Calculated properties

zinc-blende indium(III) phosphide (space group F-43m, #216), N–vacancy complex (N_P–V_In), charge -3, C3v symmetry, local vibrational mode: the 2nd highest of 2, in a phonon gap; r2SCAN meta-GGA (remark: its lab check passed, but had no case like this; less sure, as it changed much with one k-point); harmonic wavenumber shift Δν for ¹⁵N-for-¹⁴N substitution at the defect's nitrogen atom -3.8 1/cm
α-gallium(III) nitride, B–In complex (B_Ga–In_Ga), charge 0, C1 symmetry, local vibrational mode: the 6th highest of 7 found about its light atoms, in a phonon gap; r2SCAN meta-GGA (remark: its lab check passed, but had no case like this; the defect has a further local mode, which wasn't calculated); change in harmonic wavenumber when the defect's boron-11 atom is replaced by boron-10 4.6 1/cm